crystal, system, functional, remark, ²⁹Si principal hyperfine coupling constant (smallest in magnitude) [MHz], intermediate-magnitude principal value of the ²⁹Si hyperfine tensor [MHz], largest-magnitude principal value of the ²⁹Si hyperfine tensor [MHz]
4H-silicon carbide, "Cd atom occupying a Si lattice site (Cd_Si), 4H polytype, charge 0, spin 1, on the hexagonal site of Si, about Cs symmetry, nucleus: Si with 4 C at 1.85 to 1.89 Å, 1.85 Å from the atom with the most spin, mean of 2 alike", HSE06, "rough, as it's sensitive to the k-mesh; the isotropic part lacks core polarization", 11.7, 13.7, 14.2
silicon (Si), "Te-Au pair (Te_Si–Au_Si), charge 0, spin 1/2, about Cs symmetry, nucleus: Si with 3 Si at 2.32 to 2.36 Å and 1 Au at 2.37 Å, 2.37 Å from the atom with the most spin, mean of 2 alike", HSE06, the isotropic part lacks core polarization, -77.0, -78.5, -144